DFT results

compound; space group; system; theory; remark; result
TiMoGe4; C2/m, No. 12; Zr incorporated on the Ti sublattice (Zr(Ti)), 1 in 6; GAM; doubtful: it includes the strain energy of another functional's geometry; substitutional energy 0.2 eV
HfSeTe; Pm, No. 6; freestanding sheet, 1 layer; r2SCAN+rVV10+SOC; -; E_vac − E_F 4.9 eV
Ge6SSe3Te2; P3m1, No. 156; -; HSE06; -; "computed largest eigenvalue gap in the neighborhood of the Fermi level 0.700 eV; computed energy gap between occupied and unoccupied states 0.700 eV"
Pb2SSe(100); Pmn21, No. 31; 8.6 Å film; WC; -; valence band maximum below the vacuum level 4.6 eV